{"formula": "Sc6Si2C", "sg": "Fm-3m", "case": "(111) surface, thickness t = 20.0 Å", "xc": "HSE06", "work function [eV]": 3.73}
{"formula": "Y5Au4Al", "sg": "P4/mmm", "case": "(110) surface, 10.1 Å film", "xc": "r²SCAN", "work function [eV]": 3.41}
{"formula": "HfSTe", "case": "bromine at the sulfur position in a sheet, 25% Br-doped", "xc": "GGA-PBEsol", "remark": "doubtful", "work function [eV]": 4.50}
{"formula": "Sr2Pd", "sg": "I4/mcm", "case": "(101) surface, 5.1 Å film", "xc": "HSE12s", "work function [eV]": 2.45}
{"formula": "AlZn3", "sg": "R-3m", "case": "(11-20) surface, thickness t = 5.6 Å", "xc": "r²SCAN", "work function [eV]": 4.28}
{"formula": "Mg2PdSn2", "sg": "I41/amd", "case": "(001) surface, 9.8 Å film", "xc": "r²SCAN", "work function [eV]": 4.00}
{"formula": "GaAg2Ca", "sg": "R-3m", "case": "(11-20) surface, thickness t = 11.3 Å", "xc": "MGGAC", "work function [eV]": 3.88}
{"formula": "Pt8Ge", "sg": "I4/mmm", "case": "(100) surface, thickness t = 8.3 Å", "xc": "r²SCAN", "work function [eV]": 5.13}
{"formula": "Ta5S8", "sg": "C2/m", "case": "2D slab, 2-layer", "xc": "r2SCAN+D3(BJ)", "work function [eV]": 5.91}
{"formula": "Al2Pt2Ba", "sg": "I4/mmm", "case": "(101) surface, thickness t = 8.0 Å", "xc": "HSE06", "work function [eV]": 4.04}
{"formula": "PtTe", "sg": "P4_2/mmc", "case": "(101) surface, thickness t = 3.4 Å", "xc": "r2SCAN+SOC", "work function [eV]": 5.66}
{"formula": "In2Ir", "case": "film, in (110) orientation,, roughly 9 Å in thickness, outermost In sites occupied by Sn", "xc": "rMS-RPBEl", "work function [eV]": 4.36}
{"formula": "AuPtHf2", "case": "film, in (001) orientation,, ca. 13 Å thick, in the ordered crystal's own setting", "xc": "GGA-PBEsol", "work function [eV]": 3.28}
{"formula": "NbZr2", "sg": "P4/nmm", "case": "(001) surface, thickness t = 11.3 Å", "xc": "r²SCAN", "work function [eV]": 3.24}
{"formula": "ordered Ta0.5Nb0.5Mo", "sg": "Cmm2", "case": "(010) surface, thickness t = 9.2 Å", "xc": "GGA-PBEsol", "work function [eV]": 4.66}
{"formula": "Zr3Ta2C5", "sg": "C2/m", "case": "(100) surface, 9.3 Å film", "xc": "HSEsol", "work function [eV]": 4.68}
{"formula": "Sn2AuPtSr", "case": "film, in (100) orientation,, about 9 Å thick, orientation given in the ordered crystal's axes, with lead in place of the outermost tin", "xc": "mBEEF", "work function [eV]": 3.99}
{"formula": "V2SnPtSe8", "sg": "C2/m", "case": "2D slab, 1-layer slab", "xc": "r2SCAN+D3(BJ)", "work function [eV]": 5.77}
{"formula": "Zn4Th", "sg": "I4/mmm", "case": "(100) surface, thickness t = 8.4 Å", "xc": "HSE06", "work function [eV]": 3.96}
{"formula": "Al3Cu2Sr4", "sg": "C2/m", "case": "(110) surface, thickness t = 15.5 Å", "xc": "r2SCAN+SOC", "work function [eV]": 2.59}
{"formula": "ordered Hf0.2Ti0.8C", "sg": "I4/mmm", "case": "(110) surface, thickness t = 6.6 Å", "xc": "optB88-vdW", "work function [eV]": 4.55}
{"formula": "V (vanadium)", "sg": "Fd-3m", "case": "(111) surface, thickness t = 9.9 Å", "experimental value": "V (Im-3m): work function 4.11 eV (approximate, photoelectric threshold)", "xc": "v2-sregTM", "work function [eV]": 4.66}
{"formula": "Fe5Co3Pd2", "sg": "P4/mmm", "case": "(101) surface, 8.1 Å film", "xc": "r²SCAN", "work function [eV]": 4.11}
{"formula": "NiBaSb", "sg": "P2_13", "case": "(001) surface, thickness t = 13.6 Å", "xc": "r²SCAN", "work function [eV]": 3.05}